the reaction Ru(dmbd)(CO)* → Ru(CO)* + dmbd* on Ru(10-15), dmbd: 2,3-dimethylbutadiene by rev-vdW-DF2 (remark: the saddle has no imaginary mode on a rigid slab; the barrier may be too low, as DFT didn't follow the whole path) => Ru-C distance in the transition state (breaking bond) 3.75 Å, net Bader charge on the adsorbate in the transition state -0.65 e, zero-point correction to the forward barrier -0.01 eV
the reaction Ru(CO)3* → Ru(CO)2* + CO* on Al-terminated RuAl(100) by rev-vdW-DF2 => Ru-C distance in the transition state (breaking bond) 3.48 Å, magnitude of the transition state's imaginary frequency (rigid slab) 155 cm-1, net Bader charge on the adsorbate in the transition state -3.49 e, zero-point correction to the forward barrier -0.06 eV
RuCl(CO)2* → RuCl(CO)* + CO* on Ru/Si-terminated RuSi(110) with the CsCl structure by rev-vdW-DF2 => Ru-C distance in the transition state (breaking bond) 2.48 Å, magnitude of the transition state's imaginary frequency (rigid slab) 108 cm-1, net Bader charge on the adsorbate in the transition state -1.12 e, zero-point correction to the forward barrier -0.03 eV